First-principles data

the aqueous cleavage of the Si-H bond of SiH(CH3)2-H (a cluster model of hydrogen-rich SiC or SiCO) by HF, 3 further explicit waters, etchant at 1 mol/L, direct path with no adduct / DLPNO-CCSD(T)/CBS//B3LYP-D4 plus ωB97M-V/SMD solvation (remark: this method missed its lab check; the change with temperature is unreliable) / log10 of the Eyring rate constant per bond (s⁻¹) at 80 °C and 1 M etchant -6.4
aqueous cleavage of the Si-O bond of Si(OH)2-O in the ring Si(OH)2O(SiH2O)3 (a cluster model of SiO2) by HF2⁻ with NH4⁺, reactants plus 3 explicit H2O, preformed etchant complex conc. 1 M, associative mechanism / LC-ωPBE-D3(BJ)/SMD//B3LYP-D4 (remark: this method missed its lab check; the change with temperature is unreliable) / log10 of the Eyring rate constant per bond (s⁻¹) at 80 °C and 1 M preassociated etchant 3.9
aqueous cleavage of the Si-P bond of Si(OH)3-PH2 (a cluster model of phosphorus-doped silicon) by F⁻, microsolvated by 3 extra waters, 1 mol/L etchant, associative route / PBE0-D3(BJ)/SMD//B3LYP-D4 (remark: this method missed its lab check; the change with temperature is unreliable) / log10 of the Eyring rate constant per bond (s⁻¹) at 80 °C and 1 M etchant 5.2
HCl-induced splitting of AlCl2(H2O)-NH2 (AlN model cluster) at its Al–N bond under aqueous conditions, 3 additional explicit water molecules, 1 M preassociated etchant, incoming ligand binds to the metal first / ωB97M-V/C-PCM//B3LYP-D4 (remark: this method missed its lab check; the change with temperature is unreliable; the metal has fewer neighbors than in many solids, so may react far more easily than its film; the metal may hold too few waters; ωB97M-V's barriers on metals are below measured ones) / log10 of the Eyring rate constant per bond (s⁻¹) at 80 °C and 1 M preassociated etchant 0.5
the aqueous cleavage of the Al-O bond of Al(OH)2(H2O)-OAl(OH)2(H2O) (a cluster model of Al2O3) by H2PO4⁻, 3 further explicit waters, etchant at 1 mol/L, a path on which the metal first binds the new group / PBE0-D3(BJ)/SMD//B3LYP-D4 (remark: this method missed its lab check; the change with temperature is unreliable; the metal has fewer neighbors than in many solids, so may react far more easily than its film; the metal may hold too few waters; ωB97M-V's barriers on metals are below measured ones; forms with a further bridge, which can be much lower, were left out) / log10 of the Eyring rate constant per bond (s⁻¹) at 80 °C and 1 M etchant 9.5 / log10 of the Eyring rate constant per bond (s⁻¹) at 160 °C and 1 M etchant 10.1
HCl-induced splitting of Sn(OH)2F-OSn(OH)3 (SnO2 model cluster) at its Sn–O bond under aqueous conditions, 3 additional explicit water molecules, 1 M preassociated etchant, incoming ligand binds to the metal first / PBE0-D3(BJ)/SMD//B3LYP-D4 (remark: this method missed its lab check; the change with temperature is unreliable; the metal has fewer neighbors than in many solids, so may react far more easily than its film; the metal may hold too few waters; ωB97M-V's barriers on metals are below measured ones; forms with a further bridge, which can be much lower, were left out) / log10 of the Eyring rate constant per bond (s⁻¹) at 80 °C and 1 M preassociated etchant 5.9
aqueous cleavage of the Si-Sb bond of SiH2(OH)-SbH2 (a cluster model of antimony-doped silicon) by F⁻ with NH4⁺, reactants plus 3 explicit H2O, preformed etchant complex conc. 1 M, associative mechanism / ωB97M-V/C-PCM//B3LYP-D4 (remark: this method missed its lab check; the change with temperature is unreliable; the vibrations don't confirm a saddle) / log10 of the Eyring rate constant per bond (s⁻¹) at 80 °C and 1 M preassociated etchant 5.7
the aqueous cleavage of the Ge-Ge bond of GeH2(OH)-GeH3 (a cluster model of germanium) by acid hydrolysis with H3O⁺, 3 further explicit waters, etchant at 1 mol/L, direct path with no adduct / r2SCAN-D4/SMD//B3LYP-D4 (remark: this method missed its lab check; the change with temperature is unreliable; probably too high, as the hydronium must stay beside the bond; ωB97M-V's barriers for Ge and SiGe are far above those from measured etch rates) / log10 of the Eyring rate constant per bond (s⁻¹) at 80 °C and 1 M etchant -14.3 / log10 of the Eyring rate constant per bond (s⁻¹) at 160 °C and 1 M etchant -11.0
HCl-induced splitting of Al(OH)2(H2O)-OAl(OH)2(H2O) (Al2O3 model cluster) at its Al–O bond under aqueous conditions, 3 additional explicit water molecules, 1 M preassociated etchant, incoming ligand binds to the metal first / DLPNO-CCSD(T)/CBS//B3LYP-D4 plus ωB97M-V/SMD solvation (remark: this method missed its lab check; the change with temperature is unreliable; the vibrations don't confirm a saddle; the metal has fewer neighbors than in many solids, so may react far more easily than its film; the metal may hold too few waters; ωB97M-V's barriers on metals are below measured ones; forms with a further bridge, which can be much lower, were left out) / log10 of the Eyring rate constant per bond (s⁻¹) at 80 °C and 1 M preassociated etchant 5.1
wet-chemical scission of the aluminum silicate model compound SiF3–OAl(OH)2(H2O) at its Si–O linkage by F⁻ in aqueous medium, microsolvated by 3 extra waters, 1 mol/L etchant, associative route / LC-ωPBE-D3(BJ)/SMD//B3LYP-D4 (remark: this method missed its lab check; the change with temperature is unreliable; the metal has fewer neighbors than in many solids, so may react far more easily than its film; the metal may hold too few waters; forms with a further bridge, which can be much lower, were left out) / log10 of the Eyring rate constant per bond (s⁻¹) at 80 °C and 1 M etchant 7.8
In-P hydrolysis step in acidic wet etching of InP (modeled by the In(OH)2(H2O)-PH2 cluster) with aqueous H3O⁺, without additional explicit water molecules, etchant 1 mol L⁻¹, hydrolysis route / ωB97M-V/C-PCM//B3LYP-D4 (remark: this method missed its lab check; the change with temperature is unreliable; the metal has fewer neighbors than in many solids, so may react far more easily than its film; the metal may hold too few waters; with so few waters the barrier may be far off; ωB97M-V's barriers on metals are below measured ones) / log10 of the Eyring rate constant per bond (s⁻¹) at 80 °C and 1 M etchant -5.3 / log10 of the Eyring rate constant per bond (s⁻¹) at 160 °C and 1 M etchant -2.2
the aqueous oxidation of the Si-H bond of SiF3-H by H2O2 with NH3, 3 further explicit waters, etchant at 1 mol/L, its parts already together, multistep oxidation / LC-ωPBE-D3(BJ)/SMD//B3LYP-D4 (remark: this method missed its lab check; the change with temperature is unreliable) / log10 of the Eyring rate constant per bond (s⁻¹) at 80 °C and 1 M preassociated etchant -3.2